First-principles data

Crystal	Space group	Case	Method	Remark	Result
WTaN2	#25	Hf_W center, doped with 12.5% Hf, biaxially strained by +1% in the (010) plane ({11-20} in parent hexagonal indices)	RPBE	-	DOS within ~0.4 eV of EF 0.349 states/eV per atom
ThPd2H2	P6/mmm	-	r²SCAN	-	theoretical energy gap 0.00 eV
(110) NiFe3B2 surface	#42	thickness t = 3.6 Å	GGA-PBEsol	doubtful	DOS within ~0.2 eV of EF 0.732 states/eV per atom
(010) AuCoSi2 surface	#26	thickness t = 12.0 Å	GGA-PBE	-	work function φ 4.35 eV
hexagonal graphite (carbon)	-	neutral v_C center (site 2 of 2), simulation box of 48 atoms	r2SCAN+rVV10	-	maximum local spin moment 0.370 μ_B
Al3Ga2InP6	#157	neutral v_P center (next to 3 Al and 1 Ga), pure-element reservoirs, 36-atom supercell	SevenNet-l3i5 (machine-learned potential)	-	E_form 3.74 eV
Cd3Br4Cl2	#2	2D slab, number of layers: 1	rev-vdW-DF2	-	ionisation energy 7.52 eV
Al3AuCo	#156	-	PET-OMat-S (machine-learned potential)	-	second-order elastic constant C44 72.41 GPa